{"compound": "ordered GaP0.4As0.6", "space_group": "No. 44", "system": "-1% [010] uniaxial strain", "method": "DFT (PBEsol)", "strain energy per atom [meV per atom]": 0.887, "uniaxial stress (+ tensile, − compressive) [GPa]": -1.235}
{"compound": "ordered Si0.5Sn0.5", "space_group": "No. 164", "method": "PW91", "DOS near EF (about ±0.2 eV) [states/eV per atom]": 0.288}